the gas-phase protolysis HfI4 + PH3 → Hf(PH2)I3 + HI; ωB97M-V//ωB97X-D3(BJ) (remark: this method missed its lab check on activation energies); activation enthalpy at 298 K relative to the separated reactants on the singlet surface 141.3 kJ/mol
gas-phase ligand exchange Ti(CH3)2Cp2 + SiH3N(CH3)2 → Ti(N(CH3)2)(CH3)Cp2 + SiH3CH3; r2SCAN-D4//ωB97X-D3(BJ) (remark: not checked against measurements); activation enthalpy at 298 K relative to the separated reactants on the singlet surface 155.4 kJ/mol
protonolysis reaction SiH2Cl2(g) + PH3(g) → PH2SiHCl2(g) + H2(g); r2SCAN-D4//ωB97X-D3(BJ) (remark: the same calculation in ωB97M-V missed its lab check on activation energies); activation enthalpy at 298 K relative to the separated reactants on the singlet surface 198.2 kJ/mol
the gas-phase ligand exchange GeH3CH3 + Al(CH3)3 → GeH2(CH3)2 + AlH(CH3)2; PW6B95-D3(BJ)//ωB97X-D3(BJ) (remark: not checked against measurements); activation enthalpy at 298 K relative to the separated reactants on the singlet surface 94.3 kJ/mol
protonolysis reaction ReCl5(g) + N2H4(g) → Re(NH2NH)Cl4(g) + HCl(g); PW6B95-D3(BJ)//ωB97X-D3(BJ) (remark: the same calculation in ωB97M-V missed its lab check on activation energies; strong spin-orbit coupling is left out); 298 K activation enthalpy for the triplet channel measured from the separated-reactant asymptote -43.2 kJ/mol
protonolysis reaction TaBr5(g) + CH3SH(g) → Ta(CH3S)Br4(g) + HBr(g); PW6B95-D3(BJ)//ωB97X-D3(BJ) (remark: the same calculation in ωB97M-V missed its lab check on activation energies; the saddle lies below the separated products); activation enthalpy at 298 K relative to the separated reactants on the singlet surface 11.0 kJ/mol
protonolysis reaction WOCl4(g) + HBr(g) → WOBrCl3(g) + HCl(g); CCSD(T)//ωB97X-D3(BJ) (remark: the same calculation in ωB97M-V missed its lab check on activation energies; its basis overbinds saddles with such heavy atoms, so the barrier is probably too low); activation enthalpy at 298 K relative to the separated reactants on the singlet surface 34.2 kJ/mol
the gas-phase protolysis Ir(acac)(cod) + HCOOH → Ir(HCOO)(cod) + Hacac, Hacac: acetylacetone (enol), acac: acetylacetonate, cod: 1,5-cyclooctadiene; PBE0-D3(BJ)//ωB97X-D3(BJ) (remark: the same calculation in ωB97M-V missed its lab check on activation energies; the saddle lies below the separated products); activation enthalpy at 298 K relative to the separated reactants on the singlet surface -8.0 kJ/mol
protonolysis reaction SiBr3OH(g) + H2O(g) → SiBr2(OH)2(g) + HBr(g); PBE0-D3(BJ)//ωB97X-D3(BJ) (remark: the same calculation in ωB97M-V missed its lab check on activation energies; part of the path wasn't followed, so the barrier may be higher); activation enthalpy at 298 K relative to the separated reactants on the singlet surface 50.2 kJ/mol
protonolysis reaction SiClF(CH3)2(g) + HF(g) → SiClF2CH3(g) + CH4(g); r2SCAN-D4//ωB97X-D3(BJ) (remark: the same calculation in ωB97M-V missed its lab check on activation energies); activation enthalpy at 298 K relative to the separated reactants on the singlet surface 120.5 kJ/mol
the gas-phase protolysis TaH3Cp2 + N2H4 → TaH3(NH2NH)Cp + CpH; r2SCAN-D4//ωB97X-D3(BJ) (remark: the same calculation in ωB97M-V missed its lab check on activation energies); activation enthalpy at 298 K relative to the separated reactants on the singlet surface 107.5 kJ/mol
gas-phase silylation W((CH3)3CN)2(N(CH3)2)2 + Si2H6 → W((CH3)3CN)2(N(CH3)2)(SiH3) + SiH3N(CH3)2; r2SCAN-D4//ωB97X-D3(BJ) (remark: not checked against measurements); activation enthalpy at 298 K relative to the separated reactants on the singlet surface 72.5 kJ/mol
the gas-phase protolysis Sn(CH3)4 + CH3OH → Sn(CH3O)(CH3)3 + CH4; r2SCAN-D4//ωB97X-D3(BJ) (remark: the same calculation in ωB97M-V missed its lab check on activation energies); activation enthalpy at 298 K relative to the separated reactants on the singlet surface 109.3 kJ/mol
gas-phase ligand exchange Rh(hfac)(CO)2 + Zn(C2H5)2 → Rh(C2H5)(CO)2 + Zn(C2H5)(hfac), hfac: hexafluoroacetylacetonate; r2SCAN-D4//ωB97X-D3(BJ) (remark: not checked against measurements); activation enthalpy at 298 K relative to the separated reactants on the singlet surface -1.1 kJ/mol
ligand-exchange pathway from Al(CH3)2Cl + SiH(CH3)3 to AlH(CH3)2 + SiCl(CH3)3 in the gas phase; r2SCAN-D4//ωB97X-D3(BJ) (remark: not checked against measurements; the saddle lies below the separated products); activation enthalpy at 298 K relative to the separated reactants on the singlet surface 57.4 kJ/mol
ligand-exchange reaction CpNi(allyl) + SiH(CH3)3 → CpNiH + Si(CH2CHCH2)(CH3)3 in the gas phase; PBE0-D3(BJ)//ωB97X-D3(BJ) (remark: not checked against measurements; part of the path wasn't followed, so the barrier may be higher); activation enthalpy at 298 K relative to the separated reactants on the singlet surface 104.2 kJ/mol